First-principles data

Task: estimate the MEAM (force field) result for zincblende AlN ((110) in-plane biaxial strain of +0.8%).
Answer: ΔE vs. the undeformed cell 1.434 meV atom⁻¹ and mean in-plane stress σ∥ (positive = tensile) 2.778 GPa

Q: What does DFT (LDA) give for PbSn4Te5 (I4/mmm) (+3% biaxial strain in the (100) plane)?
A: The ΔE vs. the undeformed cell is 16.43 meV atom⁻¹ and the mean in-plane stress σ∥ (positive = tensile) is 2.666 GPa.

Task: estimate the DFT-PBEsol result for Si2SnGe (P31m) (-2% biaxial strain in the (0001) plane).
Answer: ΔE vs. the undeformed cell 10.57 meV atom⁻¹ and mean in-plane stress σ∥ (positive = tensile) -3.660 GPa

Task: estimate the DFT-PBEsol result for Y3ScSi6N8O6 (Cm, No. 8) (uniaxially strained by +1% along [100], zero transverse strain).
Answer: ΔE vs. the undeformed cell 1.055 meV atom⁻¹ and σ (uniaxial, tension positive) 3.232 GPa

Task: estimate the PET-OMat-S (machine-learned potential) result for TaWO4 (P-421m, No. 113) (uniaxial strain ε = +3% along [100]).
Answer: ΔE vs. the undeformed cell 4.082 meV atom⁻¹ and σ (uniaxial, tension positive) 3.399 GPa

Task: estimate the DFT-PBEsol result for ScInN2 (R-3m, No. 166) (+2.4% biaxial strain in (0001), no Poisson relaxation) (remark: doubtful).
Answer: ΔE vs. the undeformed cell 19.57 meV atom⁻¹

Task: estimate the GFN1-xTB (tight binding) result for Sn2GeSi (Cm, No. 8) (uniaxially strained by +1.6% along [100], zero transverse strain).
Answer: ΔE vs. the undeformed cell 2.254 meV atom⁻¹ and σ (uniaxial, tension positive) 1.593 GPa

Task: estimate the r2SCAN+rVV10 result for Pb2SiGeN4 (P3m1, No. 156) ((0001) in-plane biaxial strain of -1%).
Answer: ΔE vs. the undeformed cell 3.351 meV atom⁻¹ and mean in-plane stress σ∥ (positive = tensile) -3.478 GPa

Q: What does DFT-PBEsol give for Cu3Mn (Pmmm, No. 47) (+3% biaxial strain in (001), no Poisson relaxation) (remark: doubtful)?
A: The ΔE vs. the undeformed cell is 18.97 meV atom⁻¹.

Q: What does SevenNet-0+D3(BJ) (machine-learned potential) give for NaYbS2 (R-3m, No. 166) (uniaxial strain ε = +1% along [0001])?
A: The ΔE vs. the undeformed cell is 0.040 meV atom⁻¹ and the σ (uniaxial, tension positive) is 0.059 GPa.

Task: estimate the DFT-PBEsol result for Mg3Cd5 (P3m1, No. 156) (uniaxial strain ε = -3% along [1-100]) (remark: doubtful).
Answer: ΔE vs. the undeformed cell 1.628 meV atom⁻¹

Q: What does SevenNet-l3i5 (machine-learned potential) give for Cu3Ti-type Cu3Sn ((001) in-plane biaxial strain of +1.2%)?
A: The ΔE vs. the undeformed cell is 1.164 meV atom⁻¹ and the mean in-plane stress σ∥ (positive = tensile) is 1.053 GPa.

Task: estimate the DFT-PBE result for BaSrHf2O6 (P4/mmm, No. 123) (uniaxial strain ε = -0.5% along [001]).
Answer: ΔE vs. the undeformed cell 0.381 meV atom⁻¹ and σ (uniaxial, tension positive) -1.527 GPa

Task: estimate the PET-MAD-S 1.6 (machine-learned potential) result for a nanosheet of SnS2 (+3% in-plane biaxial strain).
Answer: ΔE vs. the undeformed cell 20.54 meV atom⁻¹ and average in-plane stress (tensile positive) 2.655 N/m

Task: estimate the DFT-PBEsol result for Mg4PbSiO8 (F-43m, No. 216) (+3% biaxial strain in (111), no Poisson relaxation).
Answer: ΔE vs. the undeformed cell 18.79 meV atom⁻¹ and mean in-plane stress σ∥ (positive = tensile) 9.114 GPa

Task: estimate the DFT-PBEsol result for TiCoNiSi6 (P3m1, No. 156) (uniaxial strain ε = +1% along [1-100]).
Answer: ΔE vs. the undeformed cell 0.540 meV atom⁻¹ and σ (uniaxial, tension positive) 1.435 GPa

Q: What does rev-vdW-DF2 give for SnGe3Se4 (Pm, No. 6) (uniaxial strain ε = +1% along [100])?
A: The ΔE vs. the undeformed cell is 0.158 meV atom⁻¹ and the σ (uniaxial, tension positive) is 0.209 GPa.

Q: What does PET-OMAD-S+D3(BJ) (machine-learned potential) give for SnPtS4 (P2/m, No. 10) ((001) in-plane biaxial strain of +2%)?
A: The ΔE vs. the undeformed cell is 5.068 meV atom⁻¹ and the mean in-plane stress σ∥ (positive = tensile) is 2.140 GPa.

Task: estimate the PET-OMat-S (machine-learned potential) result for MgHgZn2S4 (P3m1, No. 156) ((0001) in-plane biaxial strain of -1.2%).
Answer: ΔE vs. the undeformed cell 2.089 meV atom⁻¹ and mean in-plane stress σ∥ (positive = tensile) -1.258 GPa

Q: What does DFT-r2SCAN give for beta-Ag2Te (P21/c, No. 14) ((010) in-plane biaxial strain of +1.6%)?
A: The ΔE vs. the undeformed cell is 3.474 meV atom⁻¹ and the mean in-plane stress σ∥ (positive = tensile) is 1.494 GPa.

Q: What does DFT-PBE give for WTeO6 (R-3, No. 148) ((0001) in-plane biaxial strain of +2%)?
A: The ΔE vs. the undeformed cell is 2.659 meV atom⁻¹ and the mean in-plane stress σ∥ (positive = tensile) is 2.060 GPa.

Task: estimate the LAK result for PbSn4Se5 (I4/mmm, No. 139) ((001) in-plane biaxial strain of +1.6%).
Answer: ΔE vs. the undeformed cell 5.078 meV atom⁻¹ and mean in-plane stress σ∥ (positive = tensile) 1.621 GPa

Q: What does MACE-MPA-0 (machine-learned potential) give for rocksalt LiF (uniaxially strained by +1% along [001], zero transverse strain)?
A: The ΔE vs. the undeformed cell is 0.296 meV atom⁻¹ and the σ (uniaxial, tension positive) is 1.082 GPa.

Q: What does PBE+D3(BJ) give for InTe (P63/mmc, No. 194) (uniaxial strain ε = +1.5% along [11-20])?
A: The ΔE vs. the undeformed cell is 1.056 meV atom⁻¹ and the σ (uniaxial, tension positive) is 0.633 GPa.